DFT results

Co$_3$Ni$_2$PdCu$_4$ in P4/mmm, bands: pbesol by PBEsol+Gutzwiller -> mass enhancement by the Gutzwiller approximation 1.27, electronic heat capacity coefficient γ by the Gutzwiller approximation, per formula unit 28.6 mJ/(mol K²), root-mean-square local moment along one axis by the Gutzwiller approximation, on the most magnetic site 1.71 μB
CaYFe$_4$Si$_4$ in P4/mmm, bands: pbesol by PBEsol+Gutzwiller -> mass enhancement by the Gutzwiller approximation 1.22, electronic heat capacity coefficient γ by the Gutzwiller approximation, per formula unit 44.5 mJ/(mol K²), root-mean-square local moment along one axis by the Gutzwiller approximation, on the most magnetic site 1.71 μB